Simulation summary

Q: What does HSE06 hybrid DFT give for Osᵢ in diamond cubic Si (#227) (charge +1, spin 1/2, about D2d symmetry, nucleus: Si with 4 Si at 2.33 to 2.39 Å and 1 Os at 2.46 Å, 2.46 Å from the atom with the most spin, mean of 4 alike) (remark: sensitive to the k-mesh; the isotropic part lacks core polarization)?
A: The isotropic ²⁹Si hyperfine coupling a is -11.1 MHz and the axial ²⁹Si hyperfine coupling b (A∥ = a + 2b) is -10.1 MHz.